DFT results

crystal  space group  method  remark  formation energy from the elements [eV/atom]
Co<sub>7</sub>Ta  Fm-3m  DFT (r2SCAN)  -  0.03
SbCr<sub>2</sub>AlO<sub>6</sub>  R3  hybrid DFT (HSE06)  -  -2.06
RuIr6Ni  P4/mmm  hybrid DFT (HSE06)  -  0.03
HgZnSSe  P3m1  MACE-MPA-0 (machine-learned potential)  -  -0.45
FeRuLa<sub>2</sub>Si<sub>4</sub>  Amm2  DFT (r2SCAN)  -  -0.71
Ba2CoNi3P8  P-4m2  SevenNet-l3i5 (machine-learned potential)  -  -0.69
Al<sub>4</sub>Ni<sub>8</sub>Ti<sub>2</sub>ScZr  I4/mmm  PET-OMat-S (machine-learned potential)  -  -0.62
Cu<sub>2</sub>NaKC<sub>4</sub>  P4/mmm  DFT (r2SCAN)  -  0.23
BiAg<sub>2</sub>LiCl<sub>6</sub>  R3  r2SCAN-L  doubtful: it includes the strain energy of another functional's geometry  -1.09
Lu3Ru2Pt  P4/mmm  WC  doubtful: it includes the strain energy of another functional's geometry  -0.75
BaSe<sub>6</sub>  C2/c  SOGGA  -  -0.51
RuRh<sub>6</sub>Cr  P4/mmm  SevenNet-l3i5 (machine-learned potential)  -  -0.05
IrAuF6  R-3  DFT (r2SCAN)  doubtful: it includes the strain energy of another functional's geometry  -1.37
Hg<sub>2</sub>MgTe<sub>3</sub>  Cmc2<sub>1</sub>  DFT-PBEsol  -  -0.35
Au<sub>2</sub>Ca  P6/mmm  DFT-PBEsol  -  -0.66
WAu5Pd2  Fmmm  DFT (LDA)  doubtful: it includes the strain energy of another functional's geometry  0.14